Computed values

According to r2SCAN+D3(BJ)+SOC, bismuth incorporated on the selenium sublattice (Bi(Se)) in trigonal ZrPtS₂Se₂ in P3̄m1 (site fraction 1/8) (remark: doubtful: it includes the strain energy of another functional's geometry) has a substitution energy of 1.02 eV. According to DFT (PBEsol), monoclinic Fe₂Ir in C2/m (remark: doubtful: it relaxed to a cell whose proportions differ from the given one's by over 8%) has a volume of 12.0 Å³/atom. According to HSE06 hybrid DFT, arsenic incorporated on the antimony sublattice (As(Sb)) in orthorhombic Zr₂Pt₂GaSb in Fdd2 (site fraction 1/4) has a computed widest gap near the Fermi level of 1.438 eV and a computed gap between filled and empty levels of 1.438 eV. According to r2SCAN meta-GGA, the (100) surface of HfIrGe in Pnma (12.9 Å film) has a surface energy of 1.99 J/m2. At the HSE06 hybrid DFT level, FeIr2Pt in I-4m2 shows a computed band gap of 0.00 eV. According to DFT-LDA, a sheet of TeSe2 in R-3m (1 layer) has an ionization energy of 5.66 eV. According to r2SCAN meta-GGA, phosphorus incorporated on the sulfur sublattice (P(S)) (site 3 of 5) in a sheet of Mo₃S₅Te (site fraction 1/15) has a net spin moment of the cell of 1 μB and a largest spin moment on one atom of 0.205 μB. At the HISS level, triclinic Ga₂Al₆B₈CN₁₅ in P1 shows a computed widest gap near the Fermi level of 2.445 eV and a largest spin moment on one atom of 0.365 μB.